Simulation summary

| Formula | Case | Functional | Remark | Arrhenius activation energy of molecular desorption (400 °C) [eV] | Log10 of the rate constant of molecular desorption in s⁻¹ (250 °C) | Log10 of the rate constant of molecular desorption in s⁻¹ (400 °C) | Log10 of the rate constant of molecular desorption in s⁻¹ (550 °C) |
|---|---|---|---|---|---|---|---|
| a-SiO2 (4.1 OH/nm²) | MoCl5 adsorbed on a full inhibitor layer of (3-aminopropyl)triethoxysilane (bound by APTES + H* → SiC7H18NO2* + C2H6O; 1.4 per nm²), less one molecule per cell,, 1.45 nm² cell | transition-state theory on optB88-vdW//r²SCAN+rVV10 | not checked against measurements; one patch of a glass that a learned potential made; the slab has a lower form; with estimated vibrations | 1.52 | 3.2 | 6.5 | 8.6 |